Calculated properties

The C-Si pair (C_B–Si_B) in hexagonal BN (expt. lattice, Q = 0) was studied in DFT-r2SCAN, where its Bader charge of B (mean over 2 atoms 3.3 Å from the defect's centre) equals 2.21 e, its Bader charge of B (mean over 2 atoms 3.4 Å from the defect's centre) equals 2.22 e, its Bader charge of B (mean over 2 atoms 3.8 Å from the defect's centre) equals 2.22 e and its Bader charge of N (one atom 4.0 Å from the defect's centre) equals -2.22 e.